[DFT-PBEsol] Be₄CuPt [No. 216]: logarithmically averaged phonon energy ħω_log = 30.5 meV, product λ⟨ω²⟩ of EPC constant and mean square phonon frequency = 631 meV²